DFT results

bilayer of SnSSe (S-Sn-Se from the bottom) in AbC CaB stacking, sites lettered from the bottom, anions in capitals / r2SCAN+rVV10 (remark: not checked against measurements) / total energy relative to the AbC AbC-stacked bilayer: 79.14 meV per unit cell / van der Waals gap (distance between facing atomic planes): 3.822 Å / electrostatic potential jump from the vacuum below to the vacuum above: 611.6 mV
bilayer of BiTeCl (Cl-Bi-Te from the bottom) on BiTeCl (Te-Bi-Cl from the bottom) in AbC CaB stacking, sites lettered from the bottom, anions in capitals / optB86b-vdW (remark: not checked against measurements; sensitive to the choice of valence shells) / total energy relative to the AbC AbC-stacked bilayer: 94.24 meV per unit cell / van der Waals gap (distance between facing atomic planes): 3.554 Å
parallel-stacked MgCl2 (top)/HfS2 (bottom) bilayer in the AbC BcA configuration, sites lettered from the bottom, anions in capitals, strained to a common lattice / rev-vdW-DF2 (remark: not checked against measurements) / total energy relative to the AbC AbC-stacked bilayer: 8.96 meV per unit cell / van der Waals gap (distance between facing atomic planes): 3.126 Å / electrostatic potential jump from the vacuum below to the vacuum above: 63.1 mV / interlayer shear mode (SM) frequency for rigid layers: 14.9 cm-1 / rigid-layer breathing mode frequency: 37.8 cm-1
parallel bilayer of CdBr2 in AbC CaB stacking, sites lettered from the bottom, anions in capitals / LDA (remark: not checked against measurements) / total energy relative to the AbC AbC-stacked bilayer: 50.79 meV per unit cell / van der Waals gap (distance between facing atomic planes): 3.722 Å